Simulation summary

## Ca2LaYAg2Te6 in C2/m, no. 12
r²SCANh results
remark: doubtful: it includes the strain energy of another functional's geometry
mixing energy relative to CaLaAgTe3 and CaYAgTe3 in the Cmcm structure: -3.525 meV per atom